{"compound": "monoclinic HfO2", "space_group": "P2_1/c", "system": "rhodium-on-hafnium substitution (Rh_Hf), charge +2, spin 3/2, about C1 symmetry, nucleus: O with 1 Rh at 1.85 Å and 2 Hf at 2.25 to 2.45 Å, 1.85 Å from the atom with the most spin", "method": "DFT-HSE06", "remark": "a lower, rearranged state exists", "oxygen-17 hyperfine interaction tensor eigenvalue closest to zero [MHz]": 11.8, "oxygen-17 hyperfine interaction tensor eigenvalue with the middle absolute value [MHz]": -17.9, "largest-magnitude principal value of the ¹⁷O hyperfine tensor [MHz]": -37.9, "core spin-polarisation contribution to A_iso(¹⁷O) [MHz]": 22.4}
{"compound": "sapphire (Al2O3)", "system": "zinc-on-aluminum substitution neighboring a zinc-on-aluminum substitution (Zn_Al–Zn_Al), charge -1, spin 1/2, about C1 symmetry, nucleus: O with 2 Al at 1.86 to 1.96 Å and 2 Zn at 1.96 to 2.08 Å, with the most spin", "method": "DFT-HSE06", "remark": "HSE06, which gave the structure, may spread the hole too far", "oxygen-17 hyperfine interaction tensor eigenvalue closest to zero [MHz]": 45.8, "oxygen-17 hyperfine interaction tensor eigenvalue with the middle absolute value [MHz]": 46.4, "largest-magnitude principal value of the ¹⁷O hyperfine tensor [MHz]": -191, "core spin-polarisation contribution to A_iso(¹⁷O) [MHz]": 66.9}
{"compound": "rutile SnO2", "space_group": "P4_2/mnm", "system": "ruthenium-on-tin substitution (Ru_Sn), charge 0, spin 1, about D2h symmetry, nucleus: O with 3 Sn at 2.05 to 2.06 Å, 3.81 Å from the atom with the most spin, mean of 4 alike", "method": "DFT-HSE06", "oxygen-17 hyperfine interaction tensor eigenvalue closest to zero [MHz]": -0.39, "oxygen-17 hyperfine interaction tensor eigenvalue with the middle absolute value [MHz]": -0.63, "largest-magnitude principal value of the ¹⁷O hyperfine tensor [MHz]": -1.52, "core spin-polarisation contribution to A_iso(¹⁷O) [MHz]": 0.10}
{"compound": "low quartz (SiO2)", "system": "cadmium-on-silicon substitution (Cd_Si), charge +1, spin 3/2, about C1 symmetry, nucleus: O with 2 Si at 1.61 to 1.63 Å, 5.04 Å from the atom with the most spin", "method": "DFT-HSE06", "remark": "a lower, rearranged state exists", "oxygen-17 hyperfine interaction tensor eigenvalue closest to zero [MHz]": 3.79, "oxygen-17 hyperfine interaction tensor eigenvalue with the middle absolute value [MHz]": 3.83, "largest-magnitude principal value of the ¹⁷O hyperfine tensor [MHz]": -15.5, "core spin-polarisation contribution to A_iso(¹⁷O) [MHz]": 5.29}
{"compound": "HfSiO4", "space_group": "I41/amd", "system": "Ni on Hf's site, charge -2, spin 1, about C2v symmetry, nucleus: O with 1 Si at 1.61 Å, 1 Hf at 2.16 Å and 1 Ni at 2.20 Å, 2.2 Å from the atom with the most spin, mean of 2 alike", "method": "DFT-HSE06", "oxygen-17 hyperfine interaction tensor eigenvalue closest to zero [MHz]": -11.4, "oxygen-17 hyperfine interaction tensor eigenvalue with the middle absolute value [MHz]": -11.5, "largest-magnitude principal value of the ¹⁷O hyperfine tensor [MHz]": -18.0, "core spin-polarisation contribution to A_iso(¹⁷O) [MHz]": 0.97}
{"compound": "baddeleyite (ZrO2)", "system": "platinum-on-zirconium substitution (Pt_Zr), charge +2, spin 1, about C1 symmetry, nucleus: O with 1 Pt at 1.96 Å and 2 Zr at 2.36 to 2.42 Å, with the most spin", "method": "DFT-HSE06", "remark": "a lower, rearranged state exists", "oxygen-17 hyperfine interaction tensor eigenvalue closest to zero [MHz]": 28.3, "oxygen-17 hyperfine interaction tensor eigenvalue with the middle absolute value [MHz]": 32.0, "largest-magnitude principal value of the ¹⁷O hyperfine tensor [MHz]": -144, "core spin-polarisation contribution to A_iso(¹⁷O) [MHz]": 50.8}
{"compound": "beta-Ga2O3", "space_group": "C2/m", "system": "indium-on-gallium substitution neighboring a beryllium-on-gallium substitution (In_Ga–Be_Ga), charge 0, spin 1/2, on the Ga site with 4 O at a mean 1.84 Å and the Ga site with 6 O at a mean 2.00 Å, about C1 symmetry, nucleus: O with 3 Ga at 1.83 to 1.95 Å, 2.96 Å from the atom with the most spin", "method": "DFT-HSE06", "oxygen-17 hyperfine interaction tensor eigenvalue closest to zero [MHz]": -0.06, "oxygen-17 hyperfine interaction tensor eigenvalue with the middle absolute value [MHz]": -0.19, "largest-magnitude principal value of the ¹⁷O hyperfine tensor [MHz]": -9.79, "core spin-polarisation contribution to A_iso(¹⁷O) [MHz]": 2.43}
{"compound": "HfZrO4 (hafnium zirconium oxide)", "space_group": "Pc", "system": "yttrium-on-zirconium substitution neighboring an aluminum-on-zirconium substitution (Y_Zr–Al_Zr), polar orthorhombic phase, Hf and Zr in alternate (001) planes, charge -1, spin 1/2, about C1 symmetry, nucleus: O with 1 Al at 1.91 Å, 1 Hf at 2.30 Å and 1 Y at 2.58 Å, with the most spin", "method": "DFT-HSE06", "remark": "this charge is never the stable one", "oxygen-17 hyperfine interaction tensor eigenvalue closest to zero [MHz]": 61.9, "oxygen-17 hyperfine interaction tensor eigenvalue with the middle absolute value [MHz]": 62.0, "largest-magnitude principal value of the ¹⁷O hyperfine tensor [MHz]": -277, "core spin-polarisation contribution to A_iso(¹⁷O) [MHz]": 96.8}
{"compound": "zircon-type ZrSiO4", "system": "phosphorus-on-silicon substitution (P_Si), charge 0, spin 1/2, about Cs symmetry, nucleus: O with 1 P at 1.55 Å and 2 Zr at 2.24 to 2.35 Å, 4.35 Å from the atom with the most spin, mean of 2 alike", "method": "DFT-HSE06", "remark": "this charge is never the stable one", "oxygen-17 hyperfine interaction tensor eigenvalue closest to zero [MHz]": -2.62, "oxygen-17 hyperfine interaction tensor eigenvalue with the middle absolute value [MHz]": -2.75, "largest-magnitude principal value of the ¹⁷O hyperfine tensor [MHz]": -3.23, "core spin-polarisation contribution to A_iso(¹⁷O) [MHz]": -0.05}
{"compound": "C-type Y2O3", "system": "oxygen interstitial neighboring a germanium-on-yttrium substitution (O_i–Ge_Y), charge +2, spin 1/2, on the Y site with 6 O at a mean 2.28 Å, about C1 symmetry, nucleus: O with 1 O at 1.44 Å and 3 Y at 2.25 to 2.39 Å, 3.45 Å from the atom with the most spin", "method": "DFT-HSE06", "oxygen-17 hyperfine interaction tensor eigenvalue closest to zero [MHz]": 1.86, "oxygen-17 hyperfine interaction tensor eigenvalue with the middle absolute value [MHz]": 3.64, "largest-magnitude principal value of the ¹⁷O hyperfine tensor [MHz]": -8.96, "core spin-polarisation contribution to A_iso(¹⁷O) [MHz]": 2.25}
{"compound": "rutile GeO2", "system": "molybdenum-on-germanium substitution (Mo_Ge), charge 0, spin 1, about D2h symmetry, nucleus: O with 3 Ge at 1.87 to 1.92 Å, 3.46 Å from the atom with the most spin, mean of 4 alike", "method": "DFT-HSE06", "oxygen-17 hyperfine interaction tensor eigenvalue closest to zero [MHz]": -2.60, "oxygen-17 hyperfine interaction tensor eigenvalue with the middle absolute value [MHz]": -3.17, "largest-magnitude principal value of the ¹⁷O hyperfine tensor [MHz]": -3.82, "core spin-polarisation contribution to A_iso(¹⁷O) [MHz]": 0.19}
{"compound": "wurtzite ZnO", "space_group": "P63mc", "system": "Ag on Zn's site next to a vacancy of Zn, charge +1, spin 1, about C1 symmetry, nucleus: O with 3 Zn at 2.02 to 2.03 Å, 3.65 Å from the atom with the most spin", "method": "DFT-HSE06", "remark": "the ground state is unsure", "oxygen-17 hyperfine interaction tensor eigenvalue closest to zero [MHz]": 35.9, "oxygen-17 hyperfine interaction tensor eigenvalue with the middle absolute value [MHz]": 36.3, "largest-magnitude principal value of the ¹⁷O hyperfine tensor [MHz]": -149, "core spin-polarisation contribution to A_iso(¹⁷O) [MHz]": 53.4}